Compound	Symmetry	System	Method	Remark	Result
PbHgSi₂P₄	I4̄	-	DFT (LDA)	-	density of states within about 0.2 eV of the Fermi level 0.192 states/eV per atom
Y₃C	R3̄m	-	SG4	-	density of states within about 0.2 eV of the Fermi level 1.078 states/eV per atom; mean Fermi velocity 1.916 10⁵ m/s
MoFe₂Pt₃	P4/mmm	-0.8% (001) biaxial strain	DFT-PBEsol	-	density of states within about 0.2 eV of the Fermi level 0.707 states/eV per atom; spin polarisation near the Fermi level -11.39 %; largest spin moment on one atom 2.848 μB; mean in-plane stress, positive in tension -3.203 GPa
Zr₅TaGe₄	P4/m	+2% biaxial strain in (001), no Poisson relaxation	DFT-PBEsol	doubtful: the k-mesh, or the interpolation on it, may be too coarse	density of states within about 0.2 eV of the Fermi level 0.669 states/eV per atom
V2Cr3	I4/mmm	-3% biaxial strain in the (001) plane, other dimensions held	LAK	-	density of states within about 0.2 eV of the Fermi level 0.603 states/eV per atom
TiWAl6	C2/m	+1% uniaxial strain along [100], other dimensions held	DFT-PBEsol	-	density of states within about 0.2 eV of the Fermi level 0.241 states/eV per atom; energy relative to the unstrained cell 1.207 meV/atom; uniaxial stress, positive in tension 2.615 GPa
WNi3	P63/mmc	-	DFT-PBEsol	-	density of states within about 0.2 eV of the Fermi level 0.966 states/eV per atom; shear modulus (Hill average) 104.8 GPa; Young's modulus (Hill average) 277.9 GPa; elastic constant C11 431.5 GPa; elastic constant C12 225.5 GPa; elastic constant C13 151.9 GPa
YbCo₂Ga₂	I4/mmm	-3% biaxial strain in (001), no Poisson relaxation	DFT-r2SCAN	doubtful: the average over energy may be far from the value at the Fermi level itself, and can even change the other way	density of states within about 0.2 eV of the Fermi level 1.666 states/eV per atom
Zr₃Ni₄Zn₂	C2/m	-	DFT-PBEsol	-	density of states within about 0.2 eV of the Fermi level 0.713 states/eV per atom
Zr₃GeN	Cmcm	-	DFT-PBEsol	-	density of states within about 0.2 eV of the Fermi level 0.440 states/eV per atom; shear modulus (Hill average) 96.44 GPa; Young's modulus (Hill average) 243.1 GPa; Poisson's ratio (Hill average) 0.260; longitudinal speed of sound in a polycrystal 6.397 km/s; transverse speed of sound in a polycrystal 3.642 km/s
Pd₇Cu₂	C2/m	-	PBEsol+SOC	-	density of states within about 0.2 eV of the Fermi level 1.332 states/eV per atom
LaNiRuSn₂	P4/nmm	-	LAK	-	density of states within about 0.2 eV of the Fermi level 0.524 states/eV per atom